First-principles data

Q: What does rev-vdW-DF2 give for SiH3* on Si-terminated PtSi(011) (b < a < c) at a preadsorbed Pt coverage of 17.7 nm⁻² (lateral cell area: 1.58 nm²) (remark: a bond is so stretched that an adsorbate may be little more than its pieces)?
A: The closest Si(ads)–Pt(surf) contact is 2.29 angstrom, the closest H(ads)–Pt(surf) contact is 1.64 angstrom and the length of the longest Si-H bond within the adsorbed species is 1.57 angstrom.